Calculated properties

Task: estimate the PBEsol result for wurtzite GaN co-doped with Mg (8.33% of cation sites) and Ti (8.33% of cation sites) (zero stress, one Ga₄₀Mg₄Ti₄N₄₈ special quasirandom structure (SQS), single-domain) (remark: not checked against measurements).
Answer: elastic constant C11 313 GPa, elastic constant C12 129 GPa, elastic constant C13 100 GPa, elastic constant C33 321 GPa and elastic constant C44 82 GPa

Task: estimate the PBEsol result for wurtzite Al0.67Sc0.33N with B on 16.7% of the cation sites ((0001) film at -3% biaxial strain, one quasi-random Al24Sc16B8N48 cell, single domain) (remark: not checked against measurements).
Answer: elastic constant C11 286 GPa, elastic constant C12 164 GPa, elastic constant C13 131 GPa, elastic constant C33 245 GPa and elastic constant C44 71 GPa

Task: estimate the LDA result for wurtzite Zn₀.₆₇Mg₀.₃₃O with aluminum substituted on 12.5% of cation sites and a compensating cation-vacancy concentration of 6.25% of cation sites (zero stress, one Zn₂₃Mg₁₆Al₆O₄₈ special quasirandom structure (SQS), single-domain) (remark: not checked against measurements).
Answer: elastic constant C11 193 GPa, elastic constant C12 111 GPa, elastic constant C13 95 GPa, elastic constant C33 158 GPa and elastic constant C44 42 GPa

Q: What does LDA give for vacancy-compensated Zn-doped Pca2₁ Hf₀.₅Zr₀.₅O₂, Zn on 9.38% of cation sites and vacancies on 4.69% of O sites (zero stress, single Zr₁₅Hf₁₄Zn₃O₆₁ SQS, single domain, axis 1 ∥ long axis, axis 3 ∥ P (fluorite reference)) (remark: not checked against measurements; linear only in small strains)?
A: The elastic constant C11 is 337 GPa, the elastic constant C22 is 355 GPa, the elastic constant C33 is 353 GPa, the elastic constant C23 is 123 GPa, the elastic constant C13 is 114 GPa and the elastic constant C12 is 146 GPa.

Q: What does PBEsol give for wurtzite ZnO with Na on 8.33% of the cation sites and Ga on 8.33% of the cation sites (stress-free, one quasi-random Zn40Na4Ga4O48 cell, single domain) (remark: not checked against measurements; the gap is narrow, which makes responses unsure)?
A: The elastic constant C11 is 185 GPa, the elastic constant C12 is 111 GPa, the elastic constant C13 is 97 GPa, the elastic constant C33 is 181 GPa and the elastic constant C44 is 35 GPa.

Q: What does PBEsol give for wurtzite Al₀.₇₅Sc₀.₂₅N doped with 4.17% Gd on the cation sites (zero stress, one Al₃₄Sc₁₂Gd₂N₄₈ special quasirandom structure (SQS), single-domain) (remark: not checked against measurements)?
A: The elastic constant C11 is 294 GPa, the elastic constant C12 is 143 GPa, the elastic constant C13 is 126 GPa, the elastic constant C33 is 220 GPa and the elastic constant C44 is 92 GPa.

Task: estimate the r²SCAN result for polar o-Hf₀.₅Zr₀.₅O₂ with 6.25% of the cations replaced by Ce (ε_biax = +1%, (001) film, one Hf₁₅Zr₁₅Ce₂O₆₄ SQS, monodomain, axes: 1 long, 3 along P (P = 0 in fluorite)) (remark: not checked against measurements).
Answer: elastic constant C11 294 GPa, elastic constant C22 380 GPa, elastic constant C33 369 GPa, elastic constant C23 121 GPa, elastic constant C13 86 GPa and elastic constant C12 106 GPa

Q: What does r2SCAN+rVV10 give for vacancy-compensated Al-doped Pca2₁ HfO₂, Al on 6.25% of cation sites and vacancies on 1.56% of O sites (ε_biax = -2%, (001) film, one Hf₃₀Al₂O₆₃ SQS, monodomain, axes: 1 long, 3 along P (P = 0 in fluorite)) (remark: not checked against measurements)?
A: The elastic constant C11 is 424 GPa, the elastic constant C22 is 422 GPa, the elastic constant C33 is 447 GPa, the elastic constant C23 is 158 GPa, the elastic constant C13 is 129 GPa and the elastic constant C12 is 195 GPa.

Task: estimate the r²SCAN result for wurtzite ZnO doped with 50% Mg on the cation sites (single-domain (0001) epitaxial film, -1% biaxial strain, alloy modeled by one Zn₂₄Mg₂₄O₄₈ SQS) (remark: not checked against measurements).
Answer: elastic constant C11 210 GPa, elastic constant C12 120 GPa, elastic constant C13 104 GPa, elastic constant C33 207 GPa and elastic constant C44 44 GPa

Q: What does LDA give for wurtzite GaN co-doped with Sr (12.5% of cation sites) and Ge (12.5% of cation sites) (zero stress, one Ga₃₆Sr₆Ge₆N₄₈ special quasirandom structure (SQS), single-domain) (remark: not checked against measurements)?
A: The elastic constant C11 is 275 GPa, the elastic constant C12 is 125 GPa, the elastic constant C13 is 99 GPa, the elastic constant C33 is 301 GPa and the elastic constant C44 is 72 GPa.

Q: What does LDA give for wurtzite GaN co-doped with Mg (33.3% of cation sites) and Ta (16.7% of cation sites) (zero stress, one Ga₂₄Mg₁₆Ta₈N₄₈ special quasirandom structure (SQS), single-domain) (remark: not checked against measurements)?
A: The elastic constant C11 is 260 GPa, the elastic constant C12 is 124 GPa, the elastic constant C13 is 105 GPa, the elastic constant C33 is 191 GPa and the elastic constant C44 is 72 GPa.

Task: estimate the HSE06 result for ZrO₂ in the polar orthorhombic Pca2_1 structure with La replacing 6.25% and Ga replacing 6.25% of the cations, charge-balanced by vacancies on 3.12% of the O sites (zero stress, single Zr₂₈La₂Ga₂O₆₂ SQS, single domain, axis 1 ∥ long axis, axis 3 ∥ P (fluorite reference)) (remark: not checked against measurements; the polar phase is strongly distorted).
Answer: elastic constant C11 256 GPa, elastic constant C22 361 GPa, elastic constant C33 362 GPa, elastic constant C23 126 GPa, elastic constant C13 80 GPa and elastic constant C12 105 GPa

Q: What does r2SCAN+rVV10 give for polar orthorhombic (Pca21) ZrO2 with Sc on 6.25% of the cation sites and compensating vacancies on 1.56% of the O sites ((001) film at 0% biaxial strain, one quasi-random Zr30Sc2O63 cell, single domain, axis 1 the long one and 3 along the polarization as counted from fluorite) (remark: not checked against measurements)?
A: The elastic constant C11 is 364 GPa, the elastic constant C22 is 380 GPa, the elastic constant C33 is 378 GPa, the elastic constant C23 is 127 GPa, the elastic constant C13 is 112 GPa and the elastic constant C12 is 145 GPa.

Task: estimate the PBEsol result for vacancy-compensated La-doped Pca2₁ ZrO₂, La on 6.25% of cation sites and vacancies on 1.56% of O sites (ε_biax = 0%, (001) film, one Zr₃₀La₂O₆₃ SQS, monodomain, axes: 1 long, 3 along P (P = 0 in fluorite)) (remark: not checked against measurements).
Answer: elastic constant C11 331 GPa, elastic constant C22 344 GPa, elastic constant C33 343 GPa, elastic constant C23 120 GPa, elastic constant C13 108 GPa and elastic constant C12 133 GPa

Task: estimate the LDA result for polar orthorhombic ZrO₂ (space group Pca2₁) ((101) film, +2% biaxial strain, single domain, axis 1 = long axis, axis 3 ∥ P (fluorite reference)) (remark: not checked against measurements).
Answer: elastic constant C11 353 GPa, elastic constant C22 396 GPa, elastic constant C33 372 GPa, elastic constant C23 126 GPa, elastic constant C13 108 GPa and elastic constant C12 129 GPa

Q: What does r2SCAN+rVV10 give for wurtzite AlN co-doped with Be (8.33% of cation sites) and Sn (8.33% of cation sites) (zero stress, one Al₄₀Be₄Sn₄N₄₈ special quasirandom structure (SQS), single-domain) (remark: not checked against measurements)?
A: The elastic constant C11 is 383 GPa, the elastic constant C12 is 134 GPa, the elastic constant C13 is 107 GPa, the elastic constant C33 is 354 GPa and the elastic constant C44 is 113 GPa.